{"compound": "MgVSi2O6", "space_group": "C2/c", "system": "at 300 K", "method": "r2SCAN+U", "50% quantile of the κ_L-weighted phonon frequency distribution [cm^-1]": 86, "90% quantile of the κ_L-weighted phonon frequency distribution [cm^-1]": 268}
{"compound": "Ba3YRhO6", "space_group": "R-3c", "system": "at 300 K", "method": "r2SCAN", "50% quantile of the κ_L-weighted phonon frequency distribution [cm^-1]": 60, "90% quantile of the κ_L-weighted phonon frequency distribution [cm^-1]": 185}